An O atom (bonded to 3 In and 1 Ga; 2.78 Å from the defect) at interstitial H (charge -1; as a hydroxyl; nearest metals Zn at 2.4 Å, Ga at 2.5 Å, Zn at 3.0 Å, In at 3.2 Å and Ga at 3.3 Å) in amorphous InGaZnO_x (In/Ga/Zn molar ratio 4/2/3) was studied in r2SCAN (remark: not checked against measurements; a learned potential made the glass; it may ionize in a larger cell; metals trap two of the electrons, and in HSE06 such forms are almost never as stable as charge +1; includes a lasting rearrangement of the glass; without the cell's charged background, about 0.2 eV higher per unit of positive charge; with the core hole its sign may differ), where its initial-state chemical shift of the O 1s binding energy from its mean in the defect-free film equals 0.14 eV and its O 1s binding energy shift in the initial-state approximation, relative to the same atom without the defect equals -0.13 eV.